DFT results

r2SCAN predicts that YNiGa3 (Pnma) has a volumetric mass density of 6.95 g/cm^3, a ΔE vs. competing phases of 15 meV atom⁻¹, an energy of cohesion of 4.08 eV atom⁻¹ and a total DOS at the Fermi energy of 0.34 per eV per atom. r²SCAN+rVV10 gives SiO2 (C2/m) a volumetric mass density of 1.78 g/cm^3, a ΔE vs. competing phases of 45 meV atom⁻¹ and an energy of cohesion of 6.51 eV atom⁻¹. In the lab, SiO2 (amorphous, fused quartz) shows a density of 2200 kg/m³ (298 K). In the lab, SiO2 (α-quartz, P3221) shows a cohesive energy of 1859 kJ/mol (298 K, enthalpy of atomisation from thermochemical data). r²SCAN+rVV10 predicts that Li4Ta3NbO12 (R3, rhombohedral) has a volumetric mass density of 6.82 g/cm^3, a ΔE vs. competing phases of 1 meV atom⁻¹ and an energy of cohesion of 6.57 eV atom⁻¹. r2SCAN predicts that La3AuSi3 (C2/m, monoclinic) has a volumetric mass density of 6.64 g/cm^3, a ΔE vs. competing phases of -14 meV atom⁻¹, an energy of cohesion of 5.05 eV atom⁻¹ and a total DOS at the Fermi energy of 0.50 per eV per atom. r2SCAN gives orthorhombic LaRhO3 a volumetric mass density of 7.68 g/cm^3, a ΔE vs. competing phases of -70 meV atom⁻¹ and an energy of cohesion of 5.97 eV atom⁻¹. In the lab, it shows a density of 7.866 g/cm³ (perovskite, from unit-cell volume). r²SCAN+rVV10 predicts that HfZn (Pm-3m, cubic) has a volumetric mass density of 11.62 g/cm^3, a ΔE vs. competing phases of 10 meV atom⁻¹, an energy of cohesion of 4.43 eV atom⁻¹ and a total DOS at the Fermi energy of 0.22 per eV per atom. r²SCAN+rVV10 gives MnIn3Al8Sb12 (P1, triclinic) a volumetric mass density of 4.71 g/cm^3, a ΔE vs. competing phases of 43 meV atom⁻¹, an energy of cohesion of 3.31 eV atom⁻¹ and a total DOS at the Fermi energy of 0.19 per eV per atom. r2SCAN gives TmAlSi (Cmcm) a volumetric mass density of 6.60 g/cm^3, a ΔE vs. competing phases of -8 meV atom⁻¹ and a total DOS at the Fermi energy of 0.27 per eV per atom. r²SCAN+rVV10 predicts that C4H6O2N4 (Cmcm, orthorhombic) has a volumetric mass density of 1.73 g/cm^3, a ΔE vs. competing phases of 77 meV atom⁻¹ and an energy of cohesion of 4.79 eV atom⁻¹. r2SCAN gives LaB3O6 (C2/c, monoclinic) a volumetric mass density of 4.21 g/cm^3, a ΔE vs. competing phases of 5 meV atom⁻¹ and an energy of cohesion of 6.90 eV atom⁻¹. Experiment gives it a density of 4.2 g/cm³ (single crystal, X-ray density, X-ray diffraction). r2SCAN predicts that Er2Pd2Pt4B (P4/mmm) has a volumetric mass density of 15.38 g/cm^3, a ΔE vs. competing phases of 65 meV atom⁻¹ and a total DOS at the Fermi energy of 0.38 per eV per atom. r²SCAN+rVV10 gives ZrSnSe4 (P2/m, monoclinic) a volumetric mass density of 5.57 g/cm^3, a ΔE vs. competing phases of 62 meV atom⁻¹, an energy of cohesion of 4.32 eV atom⁻¹ and a total DOS at the Fermi energy of 0.13 per eV per atom.